V_Si near the interface of a pseudomorphic Si0.75Ge0.25 epilayer on Si(001), 3.4 Å from interface 1 on the Si0.75Ge0.25 side | TASK (remark: one site in one model; shallow levels aren't counted; a nearby site is lower; a lower state of another sort isn't counted) | stable charge with the Fermi level at the VBM of Si0.75Ge0.25 0.00 e | stable charge with the Fermi level at the CBM of Si0.75Ge0.25 -2 e
near-interface hydrogen interstitial in HfO2/SiO2/strained Si0.75Ge0.25(001) (lattice-matched in plane to Si), 0.1 Å into the Si0.75Ge0.25 from interface 1, the upper (001) face of Si0.75Ge0.25 against SiO2, bonded to 1 Ge + 1 Si at charge +1, bonded to 1 Si at charge -1 | TASK (remark: one site in one model; shallow levels aren't counted) | stable charge with the Fermi level at the VBM of Si0.75Ge0.25 1 e | stable charge with the Fermi level at the CBM of Si0.75Ge0.25 -1 e
a Si vacancy near the interface of SiO2 on Si0.75Ge0.25(110) strained to Si, 8.7 Å into the Si0.75Ge0.25 from interface 1, at a site bonded to 4 Si | HSE06 hybrid DFT (remark: one site in one model; shallow levels aren't counted; a nearby site is lower; a lower state of another sort isn't counted) | stable charge with the Fermi level at the VBM of Si0.75Ge0.25 0.00 e | stable charge with the Fermi level at the CBM of Si0.75Ge0.25 -2 e